DFT results

rhombohedral Sb (R-3m) by r2SCAN+rVV10 -> energy of formation 0.00 eV per atom [observed: Sb (amorphous, IV, explosive): formation enthalpy = 2.54 kcal/mol (298 K, relative to crystalline Sb III)]
KBaAlTe3 (Pnma) by r2SCAN+rVV10 -> density 4.46 g/cm³, energy above competing phases 18 meV/atom, cohesive energy 3.72 eV/atom